Crystal	Space group	Case	Method	Result
Y3Cu4Si2Ge2	Cm	-	SevenNet-0 (machine-learned potential)	formation energy -0.66 eV atom⁻¹
Pd2Au	I4/mmm	neutral Pd vacancy, 27-atom cell	DFT (LDA)	DOS within ~0.4 eV of EF 1.251 states/eV per atom